Simulation summary

N migration by the interstitial mechanism in TiSi2 (Cmcm) (at the highest saddle for diffusion in three dimensions, N next to 2 Si) was studied in DFT (r2SCAN), where its shortest nitrogen-silicon distance equals 1.67 Å, its distance from N to the nearest ideal Si lattice site equals 1.30 Å and its N jump distance equals 0.92 Å.